First-principles data

Compound & System & Method & Remark & Segregation energy from a substitutional site in bulk Ru (negative if bound) [eV] \\
\hline
Ti at the (10-13)[1-210] symmetric tilt grain boundary of hcp Ru & substituting on the most compressed Ru site, one solute atom per 0.67 nm² & r²SCAN & this method missed its lab check & -0.03 \\